First-principles data

Task: estimate the PET-OMat-S (machine-learned potential) result for cubic SrAg₅ [F4̄3m] (pressurized to 2 GPa) (remark: without LO-TO splitting).
Answer: highest zone-center phonon frequency 218 cm⁻¹

Q: What does DFT-PBEsol give for monoclinic Sb₃AlNAs₃ [Cm] (ε_biax = -1.5% in the (001) plane) (remark: without LO-TO splitting)?
A: The highest zone-center phonon frequency is 664 cm⁻¹.

Q: What does rVV10 give for monoclinic ordered In₀.₅Ga₀.₅S₀.₂₅Se₀.₇₅ [Pm] (ε_biax = -1% in the (001) plane) (remark: without LO-TO splitting)?
A: The highest zone-center phonon frequency is 283 cm⁻¹.

Q: What does rVV10 give for trigonal MnSnTaS₆ [P3m1] (remark: without LO-TO splitting)?
A: The highest zone-center phonon frequency is 363 cm⁻¹.

Q: What does HSE06+D3(BJ) give for SiSTe [R-3m] (remark: without LO-TO splitting)?
A: The highest zone-center phonon frequency is 449 cm⁻¹.

Q: What does DFT-r2SCAN give for rhombohedral ordered In₀.₂Ga₀.₈P₀.₄As₀.₆ [R3m] (under biaxial strain of +2.4% in the (0001) plane, other dimensions fixed) (remark: without LO-TO splitting)?
A: The highest zone-center phonon frequency is 360 cm⁻¹.

Task: estimate the DFT-r2SCAN result for rhombohedral ordered In₀.₅Ga₀.₅P₀.₅Sb₀.₅ [R3m] (remark: without LO-TO splitting).
Answer: highest zone-center phonon frequency 344 cm⁻¹

Q: What does DFT-PBEsol give for orthorhombic iron diboride [Pnma] (remark: without LO-TO splitting)?
A: The highest zone-center phonon frequency is 943 cm⁻¹.

Q: What does DFT-r2SCAN give for InAl4Sb5 [Imm2] (-1.5% biaxial strain in the (001) plane) (remark: without LO-TO splitting)?
A: The highest zone-center phonon frequency is 330 cm⁻¹.

Task: estimate the MACE-MPA-0 (machine-learned potential) result for tetragonal TiW₂Al₂ [P4/mbm] (remark: without LO-TO splitting).
Answer: highest zone-center phonon frequency 497 cm⁻¹

Q: What does SevenNet-0 (machine-learned potential) give for rhombohedral LiSnP [R3̄m] (remark: without LO-TO splitting)?
A: The highest zone-center phonon frequency is 350 cm⁻¹.

Task: estimate the r2SCAN+D3(BJ) result for tetragonal zirconium monotelluride [P4/nmm] (ε_biax = +1.2% in the (001) plane) (remark: without LO-TO splitting).
Answer: highest zone-center phonon frequency 199 cm⁻¹

Q: What does DFT-r2SCAN give for rhombohedral Al₃B₂P₃As₂ [R3m] (ε_biax = -0.75% in the (0001) plane) (remark: without LO-TO splitting)?
A: The highest zone-center phonon frequency is 743 cm⁻¹.

Q: What does HSEsol give for β-MoB [Cmcm] (+2.4% biaxial strain in the (100) plane) (remark: without LO-TO splitting)?
A: The highest zone-center phonon frequency is 654 cm⁻¹.

Q: What does DFT-PBEsol give for tetragonal LaCo₂SiAs [I4mm] (remark: without LO-TO splitting)?
A: The highest zone-center phonon frequency is 374 cm⁻¹.

Q: What does DFT-r2SCAN give for monoclinic PbTi₄O₉ [C2] (in the PbGe₄O₉ lattice) (remark: without LO-TO splitting)?
A: The highest zone-center phonon frequency is 905 cm⁻¹.